At the r2SCAN meta-GGA level, Ga3SiCN3 in Pm (remark: signs depend on the cell's orientation) shows a second-harmonic generation coefficient d11 of 4.80 pm/V, a second-harmonic generation coefficient d12 of -4.43 pm/V, a second-harmonic generation coefficient d13 of -3.60 pm/V, a second-harmonic generation coefficient d32 of 2.98 pm/V, a second-harmonic generation coefficient d31 of -0.22 pm/V and a second-harmonic generation coefficient d33 of 0.06 pm/V.

According to r2SCAN meta-GGA, CsSmGeS4 in P212121 (remark: signs depend on the cell's orientation) has a second-harmonic generation coefficient d14 of 0.55 pm/V.